With rev-vdW-DF2//PBE0-D3(BJ), we obtain for the gas-phase reaction CH2CHNCCH2 → CH2CNH + C2H2 (remark: not checked against measurements) an enthalpy change for the reaction at 298 K of 157.1 kJ mol⁻¹. Calculations on the gas-phase ligand exchange B(CH3)3 + SiCl(CH3)3 → BCl(CH3)2 + Si(CH3)4 with r2SCAN-D4//ωB97X-D3(BJ) (remark: not checked against measurements) yield a molar reaction enthalpy Δ_rH at T = 298 K of 16.0 kJ mol⁻¹.